When HfTe (P4/nmm) is calculated with rVV10, the energy of formation is -0.59 eV/atom. We ran LDA on v(Sc)^× in Sc2CS (R-3m) (28-site supercell) and found that its density of states within about 0.4 eV of the Fermi level is 0.409 states/eV per atom. We ran MACE-MPA-0 (machine-learned potential) on the (11-20) surface of Ti6NO2 (P-31m) (d_slab = 7.7 Å) and found that its surface energy is 2.22 J/m2. When As(O) in Rb3WO3F3 (R3) (substitution level 1/9) is calculated with optB88-vdW (remark: doubtful: it includes the strain energy of another functional's geometry), the substitution energy is 6.10 eV. When the (001) surface of Na2ThAg2Se4 (C2/m) (d_slab = 20.8 Å) is calculated with r2SCAN, the electron affinity is 2.41 eV. We ran PET-OMat-S (machine-learned potential) on CuIrS2 (P21/m) and found that its energy of formation is -0.29 eV/atom. We ran PBEsol on a (111) film of Ir6Al2B (about 9 Å thick (on the ordered crystal's own axes)) and found that its work function is 5.48 eV. We ran r2SCAN on MnFe2Pt2Ni (P4/mmm) (remark: not the ground state) and found that its lattice constant a is 3.899 Å and its lattice constant c is 10.62 Å. When Zn(Ag) (next to 6 Ag and 3 Se) in CsAg3Se2 (C2/m) (substitution level 1/18) is calculated with r2SCAN, the lattice constant a is 16.67 Å, the lattice constant b is 4.407 Å, the lattice constant c is 9.331 Å, the mean distance from the doped site to its 9 nearest neighbours is 2.973 Å and the change in volume per atom is 0.265 %. When VW2Pd12 (I4/m) is calculated with BEEF-vdW, the density of states within about 0.4 eV of the Fermi level is 0.843 states/eV per atom and the energy of mixing from VPd4 and WPd4 in the I4/m structure is -0.518 meV/atom. We ran Stillinger-Weber (force field) on CdZn4S2Se3 (R3m) and found that its shear modulus (Hill average) is 33.74 GPa, its Young's modulus (Hill average) is 87.33 GPa, its elastic constant C11 is 114.2 GPa, its elastic constant C12 is 46.59 GPa, its elastic constant C13 is 46.50 GPa and its elastic constant C33 is 129.5 GPa. When Ir4Sb4SeS3 (R3) is calculated with r2SCAN, the volume is 19.1 Å³/atom.